* corundum (aluminium oxide), nitrogen replacing oxygen (N_O), charge state -1: DFT-HSE06 interatomic separation r(N-Al) for the 2 Al atoms closest to N 1.81 angstrom, spring constant along the N–Al axis for each of the 2 nearest Al atoms 13.7 eV/Å², distance from N to each of its 3rd to 4th closest Al neighbors 1.89 angstrom, N–Al bond-stretching force constant k (3rd–4th closest Al atoms) 8.1 eV/Å²